Computed values

Calculations on the (100) surface of TlHF2 (space group I4/mcm) (14.6 Å film) with LDA (remark: doubtful: it includes the strain energy of another functional's geometry) yield a surface energy of 0.24 J m-2.
Calculations on the (100) face of NbCoP (niobium cobalt phosphide) (space group Pnma) (d$_{slab}$ = 6.1 Å) with MACE-MPA-0 (machine-learned potential) yield a surface energy of 2.59 J m-2.
Calculations on the (110) face of Sc$_2$NiAl intermetallic (space group P4/mmm) (d$_{slab}$ = 4.5 Å) with HSE06 (remark: doubtful: it includes the strain energy of another functional's geometry) yield a surface energy of 1.44 J m-2.
Calculations on the (100) face of Sr$_2$CuCrO$_3$S (space group P4/nmm) (d$_{slab}$ = 3.9 Å) with PBEsol yield a surface energy of 0.92 J m-2.
With MS-B86bl, we obtain for the (001) face of FeCo$_3$Ge (iron cobalt germanide) (space group Cmcm) (d$_{slab}$ = 5.9 Å) (remark: doubtful: it includes the strain energy of another functional's geometry) a surface energy of 2.07 J m-2.
With r²SCAN, we obtain for the (110) surface of galena (PbS) (space group Fm-3m) (6.3 Å film) a surface energy of 0.66 J m-2.
Calculations on the (111) face of Sc$_3$Sn intermetallic (space group Pm-3m) (d$_{slab}$ = 7.7 Å) with rev-vdW-DF2 (remark: doubtful: it includes the strain energy of another functional's geometry) yield a surface energy of 1.22 J m-2.
Calculations on the (100) face of WRu$_3$ intermetallic (space group I4/mmm) (d$_{slab}$ = 3.8 Å) with HSE06 (remark: doubtful: it includes the strain energy of another functional's geometry) yield a surface energy of 3.22 J m-2.
Calculations on the (11-20) face of Cs$_2$NaFeH$_6$ (cesium sodium iron hydride) (space group P-3m1) (d$_{slab}$ = 6.2 Å) with PBEsol yield a surface energy of 0.21 J m-2.
Calculations on the (10-10) face of Rh$_2$Pt$_7$ intermetallic (space group P-31m) (d$_{slab}$ = 16.5 Å) with PET-MAD-S 1.6 (machine-learned potential) yield a surface energy of 2.16 J m-2.
Calculations on the (001) face of CoCr$_2$Se$_4$ (cobalt chromium selenide) (space group C2/m) (d$_{slab}$ = 10.9 Å) with HSE06 (remark: doubtful: it includes the strain energy of another functional's geometry) yield a surface energy of 1.99 J m-2.
With vdW-DF3-opt2, we obtain for the (100) surface of BaSr2Pd2 (space group Cmc21) (4.5 Å film) (remark: doubtful: it includes the strain energy of another functional's geometry) a surface energy of 0.59 J m-2.
With MS-PBEl, we obtain for the (100) surface of BeZn4Se3Te2 (space group Imm2) (4.0 Å film) (remark: doubtful: it includes the strain energy of another functional's geometry) a surface energy of 0.19 J m-2.
With r²SCAN, we obtain for the (110) surface of NbW2Mo (space group F-43m) (11.2 Å film) a surface energy of 3.16 J m-2.
Calculations on the (110) face of Ca$_2$CdSb$_2$ (calcium cadmium antimonide) (space group Pnma) (d$_{slab}$ = 7.7 Å) with r²SCAN yield a surface energy of 0.81 J m-2.
With PET-OMat-S (machine-learned potential), we obtain for the (110) face of FeCo$_2$ intermetallic (space group C2/m) (d$_{slab}$ = 3.4 Å) a surface energy of 2.44 J m-2.
With r²SCAN, we obtain for the (010) surface of IrGaAl4 (space group I41/amd) (4.2 Å film) a surface energy of 1.38 J m-2.
With MACE-MPA-0 (machine-learned potential), we obtain for the (11-20) surface of NiCuSb2 (space group P-3m1) (14.2 Å film) a surface energy of 0.70 J m-2.
Calculations on the (110) face of CaLaYAg intermetallic (space group P4mm) (d$_{slab}$ = 12.8 Å) with r2SCAN+D3(BJ)-ATM yield a surface energy of 0.82 J m-2.
Calculations on the (100) face of Mg$_2$LaPd$_2$ intermetallic (space group I4/mmm) (d$_{slab}$ = 10.3 Å) with r²SCAN yield a surface energy of 1.03 J m-2.
Calculations on the (100) face of HfPd$_2$Cu intermetallic (space group Pmmn) (d$_{slab}$ = 4.5 Å) with PBEsol yield a surface energy of 1.72 J m-2.
With PET-OMat-S (machine-learned potential), we obtain for the (110) face of CaV$_3$O$_8$ (calcium vanadium oxide) (space group C2/m) (d$_{slab}$ = 14.0 Å) a surface energy of 1.05 J m-2.
With LDA, we obtain for the AlPdBaSi2 (100) surface (space group #119) (6.4 Å thick) (remark: doubtful: it includes the strain energy of another functional's geometry) a surface energy of 1.21 J m-2.
Calculations on the (110) face of MnFe$_3$Ni intermetallic (space group I4mm) (d$_{slab}$ = 7.9 Å) with r²SCAN (remark: doubtful) yield a surface energy of 2.05 J m-2.